Relaxed structures from a DFT study of Co on Ga's site at the perfect basal screw dislocation in GaN (P63mc)

They can include metastable forms and reference structures, such as a clean host or a free molecule. Learned potentials proposed many of the starting structures, and made any amorphous part.

The defect in the dipole's cell (CoGa287N288, charge -1, net moment 3 μB), relaxed in r2SCAN:
576
Lattice="16.6421 -15.5336 1.5917 16.5744 15.5336 -1.592 0 0 12.7345" pbc="T T T"
N 23.263 7.45 -0.685
Ga 10.365 8.082 -0.624
N 12.205 7.448 -0.472
Ga 21.433 8.088 -0.516
N 21.433 10.046 -0.495
Ga 12.207 10.671 -0.486
N 21.429 4.874 -0.403
Ga 12.22 5.498 -0.415
N 17.735 7.459 -0.406
Ga 15.897 8.091 -0.397
N 15.897 10.042 -0.401
Ga 17.737 10.679 -0.397
N 15.903 4.865 -0.311
Ga 17.742 5.507 -0.321
N 17.732 12.631 -0.323
Ga 15.892 13.267 -0.299
N 12.204 2.261 -0.18
Ga 21.397 2.916 -0.219
N 17.722 2.275 -0.13
Ga 15.894 2.915 -0.142
N 15.929 -0.318 0.141
Ga 17.761 0.329 0.119
N 21.427 -0.34 0.221
Ga 12.242 0.315 0.183
N 3.86 2.273 0.207
Ga 29.729 2.912 0.177
N 17.771 -2.904 0.328
Ga 15.933 -2.267 0.302
Ga 23.233 0.348 0.305
N 25.998 2.249 0.332
N 12.248 -2.918 0.39
Ga 21.458 -2.277 0.428
N 10.43 -0.326 0.379
Ga 10.414 -2.272 0.532
N 23.296 -2.9 0.642
Ga 7.61 2.9 0.562
N 7.613 4.85 0.612
Ga 26.047 5.48 0.609
N 10.407 -5.498 0.652
Ga 23.309 -4.848 0.661
N 27.012 -5.503 0.944
Ga 6.701 -4.855 0.936
Ga 24.2 8.079 0.879
N 6.69 -2.896 0.964
Ga 24.205 2.898 1.018
N 24.22 4.851 0.977
Ga 9.444 5.488 0.967
N 9.43 7.439 0.954
Ga 27.015 -2.263 1.062
N 20.497 7.461 1.091
Ga 13.133 8.087 1.127
N 13.136 10.035 1.111
Ga 20.504 10.677 1.112
N 28.851 -2.918 1.203
Ga 4.854 -2.274 1.173
N 27.031 -0.323 1.216
N 9.393 2.245 1.246
N 13.146 4.858 1.201
Ga 20.505 5.508 1.186
N 14.973 7.453 1.195
Ga 18.661 8.093 1.178
N 18.662 10.046 1.186
Ga 14.973 10.676 1.192
Ga 6.645 0.346 1.317
N 18.661 4.873 1.278
Ga 14.982 5.503 1.268
N 14.972 12.625 1.277
Ga 18.657 13.266 1.276
N 4.838 -0.321 1.389
Ga 28.84 0.32 1.408
N 20.447 2.27 1.413
Ga 13.136 2.911 1.402
Ga 18.639 2.922 1.446
N 32.535 -0.317 1.452
Ga 1.146 0.328 1.478
N 14.967 2.27 1.466
N 14.997 -13.261 1.717
Ga 18.678 -12.613 1.749
N 18.678 -0.319 1.741
Ga 15.002 0.322 1.716
N 13.177 -0.324 1.79
Ga 20.505 0.337 1.76
N 28.812 2.264 1.766
Ga 4.795 2.924 1.838
N 18.699 -10.662 1.909
Ga 15.012 -10.032 1.914
N 15.011 -2.909 1.909
Ga 18.693 -2.266 1.914
Ga 26.979 2.907 1.921
N 13.18 -10.673 1.976
Ga 20.535 -10.022 1.998
N 15.011 -8.08 1.99
Ga 18.696 -7.439 2.009
N 18.698 -5.49 2.002
Ga 15.011 -4.859 1.993
N 20.528 -2.908 2.023
Ga 13.173 -2.273 1.956
N 24.29 -0.319 2.046
Ga 9.446 0.315 1.962
N 6.59 2.239 2.025
N 20.535 -8.074 2.097
Ga 13.168 -7.45 2.055
N 13.174 -5.499 2.073
Ga 20.54 -4.856 2.078
N 9.465 -8.093 2.227
N 9.464 -2.907 2.165
Ga 24.246 -2.255 2.244
N 26.997 4.853 2.166
Ga 6.664 5.488 2.194
Ga 24.236 -7.449 2.305
N 24.242 -5.497 2.275
Ga 9.472 -4.86 2.255
N 7.635 -5.494 2.507
Ga 26.08 -4.856 2.522
Ga 7.64 -2.261 2.545
N 23.268 7.442 2.495
N 26.071 -2.91 2.615
N 10.388 4.848 2.599
Ga 23.274 5.481 2.578
Ga 10.364 8.082 2.56
N 12.205 7.448 2.711
Ga 21.433 8.087 2.667
N 21.435 10.044 2.688
Ga 12.208 10.67 2.698
N 3.92 -2.902 2.765
Ga 29.774 -2.269 2.821
N 7.688 -0.315 2.757
Ga 26.047 0.324 2.816
N 23.194 2.239 2.788
Ga 10.378 2.905 2.835
N 21.429 4.875 2.779
Ga 12.219 5.499 2.769
N 17.735 7.459 2.778
Ga 15.896 8.091 2.786
N 15.898 10.042 2.782
Ga 17.737 10.679 2.787
N 15.902 4.865 2.873
Ga 17.741 5.508 2.863
N 17.733 12.631 2.86
Ga 15.893 13.267 2.884
N 2.077 -0.316 3.044
N 29.782 -0.322 2.984
Ga 3.901 0.337 3.03
N 12.204 2.261 3.003
Ga 15.89 2.915 3.045
Ga 21.404 2.92 2.952
Ga 31.605 0.323 3.062
N 17.716 2.275 3.061
N 17.757 -13.259 3.318
Ga 15.922 -12.618 3.322
N 15.926 -0.318 3.327
Ga 17.757 0.329 3.307
N 21.442 -0.322 3.402
Ga 12.242 0.315 3.367
N 3.861 2.273 3.39
Ga 29.742 2.913 3.364
N 15.94 -10.668 3.492
Ga 17.773 -10.025 3.507
N 17.769 -2.903 3.515
Ga 15.932 -2.267 3.486
Ga 23.252 0.356 3.484
N 26.004 2.252 3.518
N 21.464 -10.659 3.591
Ga 12.25 -10.035 3.591
N 17.773 -8.076 3.594
Ga 15.932 -7.442 3.582
N 15.936 -5.492 3.587
Ga 17.775 -4.853 3.585
N 12.248 -2.919 3.574
Ga 21.463 -2.269 3.612
N 10.431 -0.326 3.563
N 12.242 -8.082 3.655
Ga 21.467 -7.442 3.704
N 21.47 -5.492 3.686
Ga 12.245 -4.868 3.67
Ga 10.414 -2.272 3.716
Ga 7.61 2.901 3.746
Ga 10.398 -7.455 3.804
N 10.406 -5.5 3.834
Ga 23.31 -4.847 3.846
N 23.298 -2.897 3.826
N 7.613 4.85 3.796
Ga 26.052 5.488 3.801
N 23.303 -8.093 3.875
N 27.011 -5.502 4.127
Ga 6.701 -4.852 4.12
N 6.69 -2.894 4.147
N 9.43 7.44 4.138
Ga 24.202 8.08 4.064
Ga 27.017 -2.264 4.247
Ga 24.218 2.904 4.236
N 24.224 4.857 4.163
Ga 9.443 5.488 4.15
N 20.499 7.462 4.274
Ga 13.133 8.087 4.31
N 13.136 10.034 4.295
Ga 20.504 10.677 4.296
N 28.852 -2.918 4.387
Ga 4.853 -2.274 4.357
N 27.036 -0.323 4.398
N 9.392 2.246 4.429
N 13.145 4.858 4.385
Ga 20.504 5.51 4.372
N 14.973 7.453 4.378
Ga 18.661 8.094 4.362
N 18.662 10.046 4.37
Ga 14.973 10.676 4.376
Ga 6.645 0.347 4.5
N 18.663 4.873 4.461
Ga 14.981 5.503 4.452
N 14.974 12.625 4.461
Ga 18.657 13.266 4.46
N 4.838 -0.321 4.573
N 32.537 -0.318 4.635
Ga 28.845 0.32 4.591
N 20.467 2.276 4.588
Ga 13.134 2.911 4.586
Ga 18.648 2.922 4.628
Ga 1.148 0.328 4.662
N 14.965 2.27 4.652
N 15.004 -13.262 4.9
Ga 18.68 -12.612 4.931
N 18.686 -0.314 4.924
Ga 15.002 0.322 4.901
Ga 20.515 0.343 4.947
N 28.82 2.265 4.946
N 13.176 -0.324 4.975
Ga 4.794 2.924 5.022
N 18.7 -10.662 5.092
Ga 15.015 -10.03 5.098
N 15.01 -2.908 5.094
Ga 13.172 -2.273 5.14
Ga 18.696 -2.263 5.098
Ga 9.446 0.316 5.145
Ga 26.989 2.909 5.11
N 13.183 -10.672 5.159
Ga 20.535 -10.021 5.182
N 15.011 -8.079 5.174
Ga 13.169 -7.448 5.239
Ga 18.697 -7.437 5.192
N 18.7 -5.488 5.186
Ga 15.011 -4.858 5.178
N 20.532 -2.901 5.206
N 24.291 -0.31 5.225
N 6.589 2.24 5.208
N 20.536 -8.074 5.281
N 13.174 -5.497 5.257
Ga 20.541 -4.851 5.262
N 9.464 -2.907 5.349
N 9.466 -8.089 5.411
Ga 9.473 -4.86 5.439
Ga 24.247 -2.248 5.428
N 27.002 4.856 5.35
Ga 6.663 5.488 5.377
Ga 24.236 -7.449 5.489
N 24.242 -5.497 5.459
N 7.635 -5.494 5.689
Ga 26.079 -4.855 5.705
Ga 7.64 -2.26 5.728
N 23.268 7.446 5.677
Ga 10.364 8.083 5.744
N 26.071 -2.909 5.797
N 10.388 4.848 5.783
Ga 23.277 5.486 5.77
N 3.92 -2.902 5.949
N 7.688 -0.314 5.94
N 23.21 2.252 5.95
N 12.205 7.448 5.895
Ga 21.433 8.089 5.851
N 21.435 10.045 5.871
Ga 12.208 10.67 5.881
Ga 29.776 -2.27 6.005
Ga 26.054 0.329 6.001
Ga 10.377 2.905 6.019
N 21.43 4.88 5.962
Ga 12.219 5.499 5.953
Ga 17.741 5.509 6.046
N 17.735 7.46 5.96
Ga 15.896 8.092 5.97
N 15.897 10.042 5.966
Ga 17.737 10.68 5.971
N 17.732 12.631 6.044
Ga 21.414 2.926 6.137
N 15.903 4.866 6.056
Ga 15.892 13.267 6.069
N 2.077 -0.316 6.229
N 29.787 -0.323 6.166
Ga 3.9 0.337 6.214
Ga 31.608 0.323 6.245
N 12.203 2.261 6.188
N 17.721 2.277 6.241
Ga 15.893 2.915 6.228
N 17.761 -13.259 6.5
Ga 15.929 -12.617 6.505
N 15.931 -0.317 6.51
Ga 17.763 0.331 6.491
Ga 29.753 2.915 6.545
N 21.452 -0.314 6.585
Ga 12.241 0.316 6.551
N 3.861 2.273 6.574
N 15.942 -10.667 6.675
Ga 17.775 -10.024 6.69
N 17.772 -2.901 6.698
Ga 15.934 -2.266 6.67
N 10.43 -0.326 6.746
Ga 23.263 0.366 6.679
N 26.012 2.252 6.686
N 21.464 -10.659 6.775
Ga 12.254 -10.033 6.777
N 12.244 -8.08 6.838
N 17.775 -8.075 6.777
Ga 15.934 -7.441 6.766
N 15.937 -5.491 6.771
Ga 17.776 -4.85 6.769
N 12.247 -2.918 6.758
Ga 21.468 -2.261 6.797
Ga 21.467 -7.44 6.888
N 21.471 -5.49 6.869
Ga 12.245 -4.866 6.854
Ga 10.414 -2.271 6.899
Ga 7.609 2.901 6.93
Ga 10.399 -7.452 6.99
N 10.406 -5.497 7.017
Ga 23.311 -4.844 7.029
N 23.301 -2.894 7.008
N 7.613 4.85 6.979
Ga 26.052 5.488 6.989
N 23.303 -8.093 7.059
Ga 24.202 8.084 7.248
N 27.012 -5.502 7.31
Ga 6.701 -4.851 7.303
N 6.69 -2.894 7.33
N 24.226 4.86 7.344
Ga 9.443 5.488 7.334
N 9.43 7.439 7.321
Ga 27.019 -2.265 7.43
Ga 24.224 2.903 7.44
Ga 4.853 -2.273 7.541
N 20.497 7.464 7.456
Ga 13.133 8.086 7.494
Ga 18.661 8.094 7.545
N 13.136 10.033 7.479
Ga 20.504 10.678 7.48
N 28.854 -2.92 7.57
N 27.045 -0.329 7.575
N 9.392 2.245 7.613
N 13.146 4.858 7.568
N 18.662 4.876 7.643
Ga 14.982 5.503 7.635
Ga 20.505 5.511 7.558
N 14.973 7.453 7.562
N 18.661 10.046 7.553
Ga 14.972 10.676 7.56
N 14.972 12.625 7.645
Ga 18.656 13.267 7.644
Ga 6.644 0.347 7.685
N 4.837 -0.321 7.757
N 32.535 -0.317 7.821
Ga 1.146 0.328 7.847
Ga 28.85 0.321 7.772
N 14.967 2.271 7.834
N 20.468 2.283 7.766
Ga 13.136 2.911 7.769
Ga 18.652 2.924 7.81
N 15.013 -13.262 8.081
Ga 18.679 -12.613 8.116
N 18.694 -0.312 8.107
Ga 15.003 0.322 8.084
Ga 20.526 0.351 8.134
N 28.839 2.264 8.118
N 13.177 -0.323 8.158
Ga 4.794 2.924 8.206
N 13.187 -10.67 8.342
N 18.699 -10.662 8.276
Ga 15.018 -10.029 8.282
N 15.011 -2.908 8.277
Ga 13.173 -2.273 8.323
Ga 18.7 -2.26 8.282
Ga 9.446 0.316 8.329
Ga 27.005 2.904 8.283
Ga 20.535 -10.022 8.365
N 15.013 -8.078 8.357
Ga 13.17 -7.447 8.424
Ga 18.697 -7.437 8.376
N 13.175 -5.497 8.44
N 18.702 -5.487 8.369
Ga 15.012 -4.858 8.361
Ga 20.543 -4.848 8.445
N 20.536 -2.897 8.389
N 24.302 -0.314 8.406
N 6.589 2.24 8.392
N 20.536 -8.074 8.464
N 9.464 -2.906 8.532
N 27.005 4.856 8.532
N 9.467 -8.086 8.594
N 24.243 -5.497 8.642
Ga 9.473 -4.859 8.622
Ga 24.25 -2.244 8.613
Ga 6.663 5.487 8.561
Ga 24.236 -7.449 8.672
N 7.636 -5.49 8.872
Ga 26.08 -4.855 8.889
Ga 7.64 -2.26 8.913
N 23.265 7.456 8.854
Ga 10.364 8.082 8.927
N 26.073 -2.91 8.981
N 10.388 4.848 8.966
Ga 23.282 5.488 8.961
Ga 21.433 8.09 9.034
N 3.92 -2.902 9.132
N 7.687 -0.315 9.124
N 23.208 2.245 9.084
N 21.428 4.884 9.144
Ga 12.22 5.498 9.136
N 12.205 7.448 9.079
N 17.735 7.46 9.144
N 15.897 10.042 9.15
N 21.433 10.047 9.055
Ga 12.207 10.669 9.065
Ga 29.773 -2.269 9.19
Ga 26.07 0.338 9.175
Ga 10.378 2.905 9.203
N 15.903 4.866 9.24
Ga 17.742 5.509 9.23
Ga 15.897 8.092 9.154
Ga 17.737 10.68 9.154
N 17.732 12.631 9.228
Ga 21.436 2.931 9.316
Ga 15.892 13.267 9.252
N 2.076 -0.316 9.413
N 29.781 -0.322 9.355
Ga 3.9 0.337 9.398
Ga 31.602 0.323 9.431
N 12.203 2.261 9.371
N 17.722 2.277 9.422
Ga 15.895 2.916 9.41
N 17.759 -13.259 9.686
Ga 15.925 -12.619 9.693
N 15.931 -0.317 9.692
Ga 12.242 0.315 9.734
Ga 17.763 0.331 9.671
Ga 29.737 2.909 9.736
N 21.468 -0.307 9.77
N 26.049 2.222 9.813
N 3.86 2.273 9.758
N 15.941 -10.668 9.861
Ga 17.775 -10.025 9.874
Ga 15.933 -7.442 9.95
N 12.248 -2.918 9.941
N 17.771 -2.902 9.879
Ga 15.934 -2.266 9.853
N 10.43 -0.326 9.93
Ga 23.285 0.406 9.853
N 21.464 -10.659 9.959
Ga 12.252 -10.034 9.96
N 12.246 -8.08 10.021
N 17.774 -8.075 9.96
N 15.937 -5.491 9.954
Ga 12.246 -4.866 10.038
Ga 17.776 -4.851 9.952
Ga 21.474 -2.255 9.98
Ga 21.467 -7.442 10.071
N 21.472 -5.493 10.051
Ga 10.414 -2.272 10.083
Ga 7.609 2.9 10.113
N 23.303 -8.094 10.242
Ga 10.401 -7.452 10.174
N 10.407 -5.495 10.2
Ga 23.311 -4.846 10.212
N 23.302 -2.898 10.191
N 7.613 4.849 10.163
Ga 26.031 5.484 10.168
Ga 24.202 8.072 10.431
N 27.011 -5.503 10.494
Ga 6.701 -4.854 10.488
N 6.69 -2.895 10.514
N 24.223 4.902 10.521
Ga 9.444 5.488 10.517
N 9.43 7.439 10.505
Ga 27.015 -2.266 10.617
Co 24.222 2.879 10.627
N 20.498 7.462 10.641
Ga 4.854 -2.274 10.724
Ga 20.507 5.508 10.74
N 14.973 7.453 10.746
Ga 13.133 8.086 10.678
Ga 18.662 8.093 10.729
N 13.135 10.034 10.663
N 18.661 10.046 10.737
Ga 14.972 10.676 10.743
Ga 20.503 10.678 10.664
N 28.852 -2.92 10.755
N 27.033 -0.333 10.774
N 9.392 2.245 10.797
N 13.146 4.858 10.752
N 18.663 4.874 10.828
Ga 14.982 5.503 10.818
N 14.971 12.625 10.828
Ga 18.656 13.267 10.827
N 4.838 -0.321 10.94
Ga 6.645 0.346 10.868
N 20.471 2.277 10.945
N 32.534 -0.317 11.005
Ga 1.145 0.328 11.03
Ga 28.835 0.324 10.961
N 14.967 2.27 11.016
Ga 13.136 2.911 10.952
Ga 18.654 2.922 10.99
N 15.004 -13.262 11.269
Ga 18.678 -12.613 11.3
N 13.177 -0.323 11.341
N 18.689 -0.315 11.287
Ga 15.003 0.322 11.266
Ga 20.521 0.343 11.309
N 28.8 2.267 11.314
Ga 4.794 2.924 11.39
Ga 26.937 2.9 11.436
N 13.184 -10.674 11.528
N 18.699 -10.662 11.46
Ga 15.014 -10.032 11.466
Ga 20.535 -10.022 11.549
N 15.012 -8.08 11.541
Ga 15.011 -4.859 11.545
N 15.011 -2.909 11.46
Ga 13.173 -2.273 11.507
Ga 18.699 -2.263 11.463
Ga 9.446 0.315 11.513
N 20.536 -8.075 11.647
Ga 13.169 -7.449 11.608
Ga 18.696 -7.439 11.559
N 13.174 -5.498 11.625
N 18.7 -5.49 11.552
Ga 20.541 -4.854 11.625
N 20.532 -2.906 11.565
N 24.289 -0.319 11.601
N 6.589 2.239 11.576
N 9.464 -2.908 11.716
N 26.995 4.846 11.714
Ga 6.663 5.487 11.745
N 9.472 -8.08 11.776
N 24.242 -5.499 11.826
Ga 9.472 -4.863 11.807
Ga 24.246 -2.252 11.795
Ga 24.236 -7.45 11.856
N 7.635 -5.495 12.057
Ga 26.079 -4.857 12.073
Ga 7.641 -2.261 12.096
N 10.388 4.848 12.15
Ga 23.282 5.474 12.11
N 26.07 -2.914 12.167
N 3.92 -2.901 12.316
N 7.688 -0.315 12.308
Ga 29.773 -2.268 12.371
Ga 26.036 0.328 12.365
N 23.141 2.19 12.384
Ga 10.378 2.905 12.386
N 29.78 -0.321 12.536
N 2.076 -0.316 12.596
Ga 3.9 0.337 12.581
Ga 31.602 0.324 12.613
N 17.757 -13.259 12.87
Ga 15.922 -12.619 12.876
N 15.94 -10.669 13.045
N 21.464 -10.66 13.143
Ga 12.244 -10.041 13.141
Ga 17.773 -10.026 13.058
N 17.774 -8.076 13.144
Ga 15.932 -7.443 13.133
N 15.936 -5.493 13.138
Ga 17.775 -4.853 13.135
N 12.243 -8.085 13.206
N 21.469 -5.492 13.236
Ga 12.245 -4.867 13.222
Ga 21.466 -7.442 13.255
N 23.303 -8.094 13.426
Ga 10.399 -7.454 13.355
